Computed values

Y4SiN3 [P63/mmc]; DFT (r2SCAN); absorptive part of the interband relative permittivity at 3 eV: 6.2; absorptive part of the interband relative permittivity at 5 eV: 4.6